Computed values

With r²SCAN, we obtain for Ac2CrO6 [C2/c, #15] an electron effective mass along [010] of 4.7 m_e, an electron mass 3° off the c-axis of 16 m_e and an effective mass of conduction electrons along a direction inclined 3° to the reciprocal lattice vector a* of 41 m_e.

Calculations on Y5ZnSe4 [I4/m] with r²SCAN yield an Im ε_inter at ħω = 3 eV of 5.5 and an Im ε_inter at ħω = 5 eV of 5.1.